Simulation summary

Cu(110) under 3% of biaxial tension was studied in r2SCAN+rVV10, where its Cu d-band center relative to E_F, topmost layer equals -2.35 eV.